First-principles data

When an O atom (bonded to 3 In and 1 Zn at 1.98 to 2.21 Å) in amorphous In-Ga-Zn oxide (In:Ga:Zn = 1:3:2) (defect-free, quenched sample 6) is calculated with r2SCAN with semicore states (remark: such values missed their lab check; a learned potential made the glass; the sign means little, as η is near 1), the C_Q(¹⁷O) is 2.21 MHz. When the reaction B2H6(g) → BH3* + BH3(g) (dissociative adsorption) at two neighbouring rebonded atoms at a step's foot (bare Si and bare Si) on otherwise H-covered Si(001)-(2×1) with SB steps (rebonded) (surface cell area 4.73 nm²) is calculated with ωB97M-V//r2SCAN+rVV10 (remark: not checked against measurements; other bonds change too), the ΔE_rxn from the separated reactants to the separated products is -0.73 eV. When the reaction O-Al(OiPr)2* + H2O → O-Al(OH)(OiPr)* + iPrOH (co-reactant's ligand exchange; following O-H* + Al(OiPr)3 → O-Al(OiPr)2* + iPrOH; the grafted Al is bonded to one O and two OH of the surface) on OH-terminated α-Al₂O₃(0001) with a bridging-OH coverage of 15.3 per nm² (surface cell area 1.37 nm²) is calculated with rev-vdW-DF2//r2SCAN+rVV10 (remark: not checked against measurements), the adsorption energy before reaction, E(adsorbed) − E(separated) is -0.65 eV, the ΔE_rxn from the separated reactants to the separated products is 0.12 eV, the E(separated products, best site found) − E(separated reactants) is 0.04 eV, the reaction energy excluding product desorption (separated reactants to adsorbed products) is -0.33 eV and the energy needed to release the adsorbed product into the gas phase is 0.46 eV. When a neutral S atom on N's site in GaN(0001)-(2×2)-Ga_ad, clean surface (surface cell area 1.05 nm²) is calculated with r2SCAN+rVV10 (remark: the polar slab has an unscreened field), the net Bader charge on the S atom in the second atomic layer is -1.01 e, the net Bader charge of the sulfur atom in the fourth atomic layer is -1.08 e and the net Bader charge on the S atom in the sixth atomic layer is -1.06 e. We ran vdW-DF2 on DMATMS adsorbed on the bare Re(0001) surface (associative (non-dissociative) adsorption at 0.95 nm⁻²) (remark: the same calculation in r2SCAN+rVV10 missed its lab check) and found that its Ead (negative values indicate attraction to the surface) is -0.69 eV. When an orthorhombic (Pca2_1) ZrO₂(001) ferroelectric capacitor with W(110) electrodes at zero bias (8 cation planes thick, bcc W strained to fit the film, abrupt single-domain model, polarization counted from cubic fluorite, with 1/2 O removed and 1/2 F added for each outermost cation at its top interface) is calculated with r2SCAN+rVV10 (remark: not checked against measurements), the up-minus-down polarization difference in n-type SBH, averaged over both electrodes is -0.10 eV, the net energy change on reversing the polarization from down to up is -0.08 J m-2 and the top-contact voltage for zero energy difference between opposite polarizations, to linear order is 0.07 V. We ran ωB97M-V//ωB97X-D3(BJ) on the vapor-phase conversion of TaH(CH₃)₂Cl₂ and AlH₃ into TaH₂(CH₃)Cl₂ and AlH₂(CH₃) by exchange of ligands (remark: not checked against measurements) and found that its 298 K enthalpy of the transition structure for elementary step 2 of 2 on the singlet PES relative to infinitely separated reactants is -40.1 kJ/mol. We ran HISS on an O vacancy near the HfO₂/In-terminated InP(001) interface (3.3 Å into the amorphous HfO2 from interface 1, the upper cation-terminated (001) face of InP against HfO2, at a site bonded to 4 Hf, Fermi level at the VBM of InP, against O2 molecules) (remark: one site in one model; not checked against measurements) and found that its E_f (q = +1) is 4.23 eV and its E_f (q = 0) is 6.44 eV. We ran r2SCAN on (Ga, V)-codoped t-ZrO₂ (P42/nmc) with dopants on 9.38% and 9.38% of cation sites, respectively (fully relaxed, single Zr₂₆Ga₃V₃O₆₄ SQS) (remark: not checked against measurements; the tetragonal cell is distorted, and is tetragonal only on average) and found that its shortest pseudocubic lattice parameter is 5.051 Å, its second-longest pseudocubic lattice parameter is 5.071 Å and its longest pseudocubic lattice parameter is 5.301 Å. We ran r2SCAN on a fluorine–lanthanum defect pair (F_O–La_Hf) in HfZrO₄ in Pc (polar orthorhombic phase, Hf and Zr in alternate (001) planes, charge 0, on the O site with 2 Hf at 2.04 to 2.13 Å and 1 Zr at 2.17 Å, atom: O with 1 Zr at 2.03 Å, 1 Hf at 2.06 Å and 1 La at 2.21 Å, 2.2 Å from the defect) and found that its ground-state Bader charge of O is -1.31 e and its defect-induced change in the Bader charge on oxygen is 0.01 e. We ran HSE06-D3(BJ)//r2SCAN+rVV10 with a ωB97M-V cluster correction on the reaction O-Si(OEt)3* + N2H4 → O-Si(OEt)2(NHNH2)* + EtOH (co-reactant's ligand exchange; following O-H* + Si(OEt)4 → O-Si(OEt)3* + EtOH; the grafted Si is bonded to one O of the surface) on α-cristobalite SiO2(101) with 4.9 single silanols per nm² (1.63 nm² cell) (remark: r2SCAN+rVV10 missed its lab check on barriers; a higher saddle may lie on the way) and found that its intrinsic activation energy (adsorbed state to transition state) is 1.51 eV, its transition state energy ETS referenced to the non-interacting reactants is 0.65 eV, its reverse energy barrier from the product state before desorption is 0.67 eV and its overall energy barrier including desorption (largest rise from any state to a subsequent one) is 1.51 eV. When an In atom (bonded to 5 O; 2.52 Å from the defect) at interstitial H (charge +1; as a hydroxyl; nearest metals In at 2.5 Å, In at 2.6 Å, In at 2.8 Å, In at 2.9 Å and Ga at 3.1 Å) in amorphous indium gallium zinc oxide with an atomic ratio of In:Ga:Zn = 2:3:1 is calculated with r2SCAN (remark: not checked against measurements; a learned potential made the glass; without the cell's charged background, about 0.2 eV higher per unit of positive charge; with the core hole its sign may differ), the initial-state In 1s core-level shift (CLS) from the mean In binding energy in the defect-free film is 0.44 eV and the change in the atom's initial-state In 1s binding energy on introducing the defect is 0.32 eV. When a freestanding (110)-oriented rutile GeO₂ (P42/mnm) film 6 cation layers thick ((2×1) surface supercell, unpassivated, 2 Sc_Ge + 1 V_O per 36 Å², dopants in the central layers) is calculated with r2SCAN+rVV10 (remark: not checked against measurements; the k-mesh can miss a band edge), the ionization energy (IE) on the side with the higher vacuum energy is 8.13 eV, the ionisation potential referenced to the lower of the two faces' vacuum levels is 7.41 eV, the χ (face with higher E_vac) is 6.84 eV, the EA (lower-vacuum-level face) is 6.13 eV and the calculated bandgap (counting any surface states) is 1.28 eV. When tetragonal P42/nmc ZrO₂ co-doped with Y on 6.25% of cation sites and H on 3.12% of anion sites (fully relaxed, single Zr₃₀Y₂O₆₂H₂ SQS) is calculated with r2SCAN+rVV10 (remark: not checked against measurements), the bulk modulus (Voigt–Reuss–Hill average) is 189 GPa and the modulus of rigidity (Hill average) is 76 GPa. We ran PBEsol (partly with r2SCAN force constants) + T-matrix on aluminum incorporated on the indium sublattice in InN (charge state q = 0) (remark: not checked against measurements; the host's gap nearly or wholly closes in this functional) and found that its minimum resonant phonon-scattering frequency, sharp or broad, from the phase shifts δ(ω) is 4.8 THz. When Zn₂SnO₄ (P₄₁₂₂) doped with 3.1×10^21 cm^-3 Ta on Sn sites (25% substitution) (regularly spaced neutral dopants, constrained to the pristine r2SCAN cell, no SO coupling) is calculated with HSE06 on r2SCAN geometries (remark: this method missed its lab check; the Fermi level is uncertain), the EF − EV is 5.075 eV and the blue shift of the absorption edge is 1.849 eV. We ran HISS on H_i in a-In-Sn-Zn-O (In:Sn:Zn = 1:1:1) (remark: a learned potential made the glass; not checked against measurements) and found that its site-to-site standard deviation of the minimum single-hop proton migration barrier to another O, q = +1 is 0.31 eV. We ran HSE06 on a Si dangling bond with two Si back bonds and one O back bond near the Si(001)/HfO₂ interface after S addition (depth 0.5 Å in the Si, upper (001) face against HfO₂, interface 1) (remark: one site in one model; the site was built around H, so may be tight; a lower structure may be missing; the passivant also bonds to other atoms; the defect moves or rebonds away from this site; not checked against measurements) and found that its Eb(S) at constant q = +1 (vs. free S atom, Eb > 0 means bound) is 3.94 eV and its energy required to remove S as a free atom with EF at the top of the Si valence band is 3.94 eV. When the etch step (*Ge)(*Si)(*SiF)GeF + F2(g) → (*Ge)(*SiF)GeF2 + *SiF (F2 breaking the Ge-Si back bond) on Si0.5Ge0.5(100)-(2×1), with one F on each dimer atom (at the Ge that starts bonded to F at 1.75, Si at 2.40, Si at 2.47 and Ge at 2.44 Å, whose 2.40 Å bond breaks, 1.22 nm² cell) is calculated with r2SCAN+rVV10 (remark: not checked against measurements; one random arrangement of the alloy), the product energy relative to the separated reactants is -6.46 eV. We ran r2SCAN on a Zn atom (bonded to 5 O; to 4 O without the defect; 3.66 Å from the defect) at an O vacancy with one H 3.7 Å away (charge +1; as H on metal; the missing O was bonded to 3 In and 1 Zn; the metals nearest to the vacant site are Zn at 1.6 Å, In at 2.1 Å, In at 2.6 Å, Zn at 3.0 Å and In at 3.0 Å) in amorphous indium gallium zinc oxide with an atomic ratio of In:Ga:Zn = 5:1:3 (remark: not checked against measurements; a learned potential made the glass; without the cell's charged background, about 0.2 eV higher per unit of positive charge; with the core hole its sign may differ) and found that its initial-state Zn 1s core-level shift (CLS) from the mean Zn binding energy in the defect-free film is 0.20 eV and its change in the atom's initial-state Zn 1s binding energy on introducing the defect is -0.05 eV. When an indium–sulfur defect pair (In_Ge–S_Ge) in Ge (global-minimum configuration found for each charge state) is calculated with HSE06, the formation energy relative to the unstrained crystal at -1.5% hydrostatic volume strain, defect charge 0 is 94 meV, the formation energy relative to the unstrained crystal at +1.5% hydrostatic volume strain, defect charge 0 is -95 meV, the ΔEf at -2% biaxial strain in the (001) plane, lowest-energy defect orientation, q = 0 is 111 meV, the ΔEf at +2% biaxial strain in the (001) plane, lowest-energy defect orientation, q = 0 is -196 meV, the formation energy at -1% strain under [110] uniaxial stress relative to the unstrained crystal, charge state 0, energetically most favourable orientation is 13 meV and the formation energy at +1% strain under [110] uniaxial stress relative to the unstrained crystal, charge state 0, energetically most favourable orientation is -73 meV. We ran HISS on silver incorporated on the tin sublattice in rutile SnO₂ in P4₂/mnm (total spin moment of 1 μB in the 0 charge state and 2 μB in the -1 charge state) (remark: such barriers missed their lab check, and real ones can be far lower) and found that its classical electron trapping barrier from configuration-coordinate potential energy curves, defect charge 0 before capture is 0.38 eV, its Eb (Marcus), electron capture, q = 0 is 0.51 eV and its non-radiative hole-capture barrier by Marcus theory, starting from charge state -1 is 0.15 eV. We ran HISS on a hydrogen interstitial defect in zircon-type ZrSiO₄ (M_tot = 1 μ_B at q = 0, M_tot = 0 μ_B at q = -1, metastable state at q = 0) (remark: one charge is never the lowest (negative U); one vibration describes it poorly; such values missed their lab check) and found that its HR factor, q = 0, starting at the q = -1 geometry is 48, its ħΩ (charge 0, 0/-1 configuration coordinate) is 43 meV, its HR factor, q = -1, starting at the q = 0 geometry is 48, its ħΩ (charge -1, 0/-1 configuration coordinate) is 55 meV and its 0 K emission peak width (FWHM) for capture of a VBM hole by the -1 charge state is 0.71 eV. When the gas-phase abstraction Mo((CH3)3CN)2Cl2 + OH → Mo(CH3C(CH2)(CH3)N)((CH3)3CN)Cl2 + H2O is calculated with ωB97X-D3(BJ) (remark: a species has a lower, rearranged form), the reaction entropy ΔSr (298 K, 1 bar) is 18.9 J/(mol K) and the ΔZPE of reaction is -5.4 kJ/mol. We ran r2SCAN on antipolar orthorhombic (Pbca) Hf₀.₅Zr₀.₅O₂ co-doped with 6.25 cat.% Mg and 12.5 cat.% Ta (fully relaxed, single Hf₁₃Zr₁₃Ta₄Mg₂O₆₄ SQS) (remark: not checked against measurements) and found that its shortest pseudocubic lattice parameter is 5.000 Å, its second-longest pseudocubic lattice parameter is 5.059 Å and its longest pseudocubic lattice parameter is 5.224 Å. We ran r2SCAN ΔSCF on HSE06 geometries on an O atom (bonded to 1 Si at 1.58 Å and 1 Ga at 1.80 Å with an angle of 124°; 3.1 Å from the defect's centre; 1.4 Å into the amorphous SiO2 from the interface at the N face (000-1) of Al0.25Ga0.75N) at an N dangling bond (backed by two Ga and one Al) with O in place of the N (charge 0; 1.1 Å into the Al0.25Ga0.75N from the interface at the N face (000-1) of Al0.25Ga0.75N) in a stack of SiO2 on the polar faces of Al0.25Ga0.75N (remark: atoms' shifts narrowly missed their lab check; one small model of the interface) and found that its O 1s BE shift (reference: mean peak position inside the amorphous SiO₂, defect absent) is -0.89 eV. We ran HSE06 on a carbon–hydrogen defect pair (C_O–Hᵢ) in ferroelectric orthorhombic HfO₂ (charge 0, spin 1/2, on the O site with 3 Hf at a mean 2.10 Å, about C1 symmetry, nucleus: H with 1 C at 1.10 Å and 3 Hf at 2.41 to 2.55 Å, part of the defect, 1.1 Å from the atom with the most spin) (remark: this charge is never the stable one; the electron may be partly the host's own) and found that its isotropic ¹H HFCC a_iso is -18.6 MHz, its ¹H dipolar hyperfine coupling T (A∥ = a_iso + 2T) is -15.9 MHz, its net spin within the atom's Voronoi cell is 0.059 electrons, its site-projected net spin of s character (PAW sphere) is -0.004 electrons and its p contribution to the site's PAW-sphere spin magnetisation is 0.006 electrons. We ran HSE06 ΔSCF on r2SCAN geometries on a Zn atom (neighbours O at 1.84, 1.88 and 1.92 Å; nearest metal Zn at 2.71 Å; 2.68 Å from the defect) at an O vacancy (charge +2; the missing O was bonded to 1 In and 3 Zn; nearest metals Zn at 1.8 Å, Zn at 2.0 Å, In at 2.7 Å, Zn at 2.7 Å and In at 3.3 Å) in amorphous In-Zn mixed oxide with a molar In-to-Zn ratio of 2:1 (remark: not checked against measurements; a learned potential made the glass; without the cell's charged background, about 0.2 eV higher per unit of positive charge) and found that its Zn 2p core-level binding energy shift relative to the Zn average in the defect-free film is 0.48 eV. We ran LAK on r2SCAN geometries on an In atom (bonded to 4 O; to 5 O without the defect; 2.35 Å from the defect) at an O vacancy (charge +2; the missing O was bonded to 3 In and 1 Zn; nearest metals In at 2.0 Å, Zn at 2.2 Å, In at 2.4 Å, In at 2.5 Å and In at 3.5 Å) in amorphous In-Zn mixed oxide with a molar In-to-Zn ratio of 1:1 (remark: such values missed their lab check, which had only other elements; a learned potential made the glass) and found that its ¹¹⁵In quadrupolar coupling constant C_Q is -149 MHz. We ran TASK on interstitial H near the interface of Al2O3 on cation-terminated In0.5Ga0.5As(001) (4.3 Å into the In0.5Ga0.5As from interface 1, the upper cation-terminated (001) face of In0.5Ga0.5As against Al2O3, bonded to 1 As at charge +1, bonded to 1 Ga at charge -1) (remark: one site in one model; shallow levels aren't counted; its depth differs with its charge) and found that its equilibrium charge state with EF = E_VBM of In₀.₅Ga₀.₅As is 1 e and its charge state with the lowest formation energy for EF at the CBM of In₀.₅Ga₀.₅As is -1 e. When a hafnium–lithium defect pair (Hf_Ga–Li_Ga) in beta-Ga₂O₃ (q = 0, S = 1/2, 6-fold and 6-fold coordinated Ga sites with mean O–Ga distances of 2.00 and 2.00 Å, approximate C1 symmetry) is calculated with PBEsol on HSE06 geometries, the integrated spin density summed over all Ga sites is -0.01 electrons, the integrated spin density summed over all Hf sites is 0.00 electrons, the integrated spin density summed over all Li sites is 0.00 electrons and the integrated spin density summed over all O sites is 1.01 electrons. We ran PBEsol on B/Os(0001) (single adatom) (remark: not checked against measurements) and found that its adsorption energy referenced to the isolated gas-phase atom (negative if bound) is -6.927 eV.